When C₁₄H₂₀ClIrN₂S (P1̄) is calculated with r2SCAN+rVV10, the per-atom electron population of the occupied C(2p) states is 2.8, the carbon 2p band centre (filled states only, valence band top at zero) is -5.52 eV, the per-atom electron population of the occupied S(3p) states is 4.3, the sulfur 3p band centre (filled states only, valence band top at zero) is -2.78 eV, the per-atom electron population of the occupied Cl(3p) states is 5.5 and the chlorine 3p band centre (filled states only, valence band top at zero) is -2.87 eV.
When AuRuHf₂ (P4/mmm) is calculated with r2SCAN, the per-atom electron population of the occupied Hf(5d) states is 3.0, the occupied Hf 5d band centre relative to EF is -2.91 eV, the per-atom electron population of the occupied Ru(4d) states is 7.4, the occupied Ru 4d band centre relative to EF is -3.00 eV, the per-atom electron population of the occupied Au(5d) states is 9.5 and the occupied Au 5d band centre relative to EF is -5.43 eV.
When Ca2InAlF8 (P2/m) is calculated with r2SCAN, the per-atom electron population of the occupied In(5s) states is 1.8, the indium 5s band centre (filled states only, valence band top at zero) is -1.61 eV, the per-atom electron population of the occupied In(5p) states is 0.5, the indium 5p band centre (filled states only, valence band top at zero) is -5.24 eV, the per-atom electron population of the occupied Al(3p) states is 0.5 and the aluminum 3p band centre (filled states only, valence band top at zero) is -6.73 eV.
When GaInNa₂F₆ (R3) is calculated with r2SCAN, the per-atom electron population of the occupied In(5s) states is 1.8, the indium 5s band centre (filled states only, valence band top at zero) is -1.21 eV, the per-atom electron population of the occupied In(5p) states is 0.4, the indium 5p band centre (filled states only, valence band top at zero) is -4.06 eV, the per-atom electron population of the occupied Ga(4s) states is 0.4 and the gallium 4s band centre (filled states only, valence band top at zero) is -7.15 eV.
We ran r2SCAN+rVV10 on C₁₂H₁₄Br₂N₂O₄Zn (P1̄) and found that its per-atom electron population of the occupied C(2p) states is 2.7, its carbon 2p band centre (filled states only, valence band top at zero) is -5.37 eV, its per-atom electron population of the occupied O(2p) states is 4.4, its oxygen 2p band centre (filled states only, valence band top at zero) is -3.91 eV, its per-atom electron population of the occupied Br(4p) states is 5.7 and its bromine 4p band centre (filled states only, valence band top at zero) is -1.09 eV.
When Sn₂Sc₆B (Fm3̄m) is calculated with r2SCAN, the per-atom electron population of the occupied B(2p) states is 2.8 and the occupied B 2p band centre relative to EF is -2.05 eV.
When Tl2CeAcS4 (P2/m) is calculated with r2SCAN+rVV10, the per-atom electron population of the occupied Tl(6s) states is 1.9, the thallium 6s band centre (filled states only, valence band top at zero) is -5.18 eV, the per-atom electron population of the occupied Tl(6p) states is 0.9, the per-atom electron population of the occupied Ce(5d) states is 1.7, the per-atom electron population of the occupied Ce(4f) states is 1.2 and the cerium 4f band centre (filled states only, valence band top at zero) is -0.27 eV.
We ran r2SCAN+rVV10 on C16H20Mo6N6NiO22 (P-1) and found that its per-atom electron population of the occupied Ni(3d) states is 8.2, its nickel 3d band centre (filled states only, valence band top at zero) is -1.27 eV, its per-atom electron population of the occupied Mo(4d) states is 3.4, its molybdenum 4d band centre (filled states only, valence band top at zero) is -4.68 eV, its per-atom electron population of the occupied C(2p) states is 2.7 and its carbon 2p band centre (filled states only, valence band top at zero) is -5.06 eV.
We ran r2SCAN on Al₂₃Ni₆Yb₄ (C2/m) and found that its per-atom electron population of the occupied Yb(5d) states is 2.4, its occupied Yb 5d band centre relative to EF is -3.05 eV, its per-atom electron population of the occupied Yb(4f) states is 13.7, its occupied Yb 4f band centre relative to EF is -0.38 eV, its per-atom electron population of the occupied Ni(3d) states is 8.9 and its occupied Ni 3d band centre relative to EF is -2.64 eV.
We ran r2SCAN+rVV10 on C₃₄H₃₀N₄S₂ (P1̄) and found that its per-atom electron population of the occupied S(3p) states is 3.7 and its sulfur 3p band centre (filled states only, valence band top at zero) is -4.19 eV.
When Ti₂Gd₂O₇ (Cmc2₁) is calculated with r2SCAN, the per-atom electron population of the occupied O(2p) states is 4.9 and the oxygen 2p band centre (filled states only, valence band top at zero) is -2.16 eV.
We ran r2SCAN on PdSc₆Ge₂ (P6̄2m) and found that its per-atom electron population of the occupied Ge(4p) states is 3.5 and its occupied Ge 4p band centre relative to EF is -2.26 eV.
We ran r2SCAN on CoRh5Zn4 (P4/mmm) and found that its per-atom electron population of the occupied Co(3d) states is 7.4, its occupied Co 3d band centre relative to EF is -3.74 eV, its per-atom electron population of the occupied Rh(4d) states is 8.6, its occupied Rh 4d band centre relative to EF is -2.22 eV, its per-atom electron population of the occupied Zn(3d) states is 10 and its occupied Zn 3d band centre relative to EF is -6.79 eV.
When K₂P₃ (Fmmm) is calculated with r2SCAN+rVV10, the per-atom electron population of the occupied K(3p) states is 6.0, the potassium 3p band centre (filled states only, valence band top at zero) is -14.76 eV, the per-atom electron population of the occupied P(3p) states is 3.8 and the phosphorus 3p band centre (filled states only, valence band top at zero) is -3.53 eV.
When Al₃EuPb₂O₈ (Pn3̄m) is calculated with r2SCAN, the per-atom electron population of the occupied Pb(6s) states is 1.8, the lead 6s band centre (filled states only, valence band top at zero) is -5.66 eV, the per-atom electron population of the occupied Pb(6p) states is 0.9, the lead 6p band centre (filled states only, valence band top at zero) is -2.52 eV, the per-atom electron population of the occupied Eu(5d) states is 1.1 and the europium 5d band centre (filled states only, valence band top at zero) is -2.74 eV.
We ran r2SCAN on RbAg2ZnF5 (Immm) and found that its per-atom electron population of the occupied Rb(4p) states is 6.0, its rubidium 4p band centre (filled states only, valence band top at zero) is -9.00 eV, its per-atom electron population of the occupied Ag(4d) states is 10, its silver 4d band centre (filled states only, valence band top at zero) is -0.87 eV, its per-atom electron population of the occupied Zn(3d) states is 10 and its zinc 3d band centre (filled states only, valence band top at zero) is -4.06 eV.
When InBa₃P (C2/m) is calculated with r2SCAN+rVV10, the per-atom electron population of the occupied Ba(5p) states is 6.0, the occupied Ba 5p band centre relative to EF is -14.16 eV, the per-atom electron population of the occupied In(5s) states is 1.5, the occupied In 5s band centre relative to EF is -5.00 eV, the per-atom electron population of the occupied In(5p) states is 3.1 and the occupied In 5p band centre relative to EF is -0.99 eV.
We ran r2SCAN on In₂Au₆Y (C2/m) and found that its per-atom electron population of the occupied In(5p) states is 2.4 and its occupied In 5p band centre relative to EF is -3.98 eV.
When PtIr₂Cr (P4/mmm) is calculated with r2SCAN, the per-atom electron population of the occupied Cr(3d) states is 5.0, the occupied Cr 3d band centre relative to EF is -2.45 eV, the per-atom electron population of the occupied Ir(5d) states is 7.9, the occupied Ir 5d band centre relative to EF is -3.52 eV, the per-atom electron population of the occupied Pt(5d) states is 8.8 and the occupied Pt 5d band centre relative to EF is -4.53 eV.
We ran r2SCAN on YScPdCu (Amm2) and found that its per-atom electron population of the occupied Cu(3d) states is 9.7 and its occupied Cu 3d band centre relative to EF is -3.36 eV.
We ran r2SCAN+rVV10 on In₃CdNa₃Cl₈ (R3̄m) and found that its per-atom electron population of the occupied Cd(4d) states is 10, its cadmium 4d band centre (filled states only, valence band top at zero) is -7.56 eV, its per-atom electron population of the occupied In(5s) states is 1.9, its indium 5s band centre (filled states only, valence band top at zero) is -1.99 eV, its per-atom electron population of the occupied In(5p) states is 0.8 and its per-atom electron population of the occupied Cl(3p) states is 5.6.
When Ti₂CrAg₂S₆ (C2/m) is calculated with r2SCAN, the per-atom electron population of the occupied S(3p) states is 4.7 and the sulfur 3p band centre (filled states only, valence band top at zero) is -3.57 eV.
We ran r2SCAN+rVV10 on Bi₄ZnBa₄ (P4₂/nmc) and found that its per-atom electron population of the occupied Ba(5p) states is 6.0, its occupied Ba 5p band centre relative to EF is -13.24 eV, its per-atom electron population of the occupied Zn(3d) states is 10, its occupied Zn 3d band centre relative to EF is -6.92 eV, its per-atom electron population of the occupied Bi(6s) states is 1.9 and its occupied Bi 6s band centre relative to EF is -9.76 eV.
We ran r2SCAN on Fe₃S₄ (P1̄) and found that its per-atom electron population of the occupied Fe(3d) states is 6.4, its occupied Fe 3d band centre relative to EF is -3.67 eV, its per-atom electron population of the occupied S(3p) states is 4.6 and its occupied S 3p band centre relative to EF is -3.98 eV.